{"formula": "ordered Cd0.625Hg0.375S", "sg": "P3m1", "case": "-3% (0001) biaxial strain", "xc": "r2SCAN+D3(BJ)-ATM+SOC", "volume [Å³ per atom]": 24.4}
{"formula": "Ta2NbCo6Cu3", "sg": "Immm", "xc": "HSE06 hybrid DFT", "volume [Å³ per atom]": 12.1}
{"formula": "LiH4WNS4", "sg": "I-4", "xc": "HSE06+D3", "volume [Å³ per atom]": 17.1}
{"formula": "HgZn3Se4", "sg": "R3m", "xc": "PET-OMat-S (machine-learned potential)", "volume [Å³ per atom]": 25.3}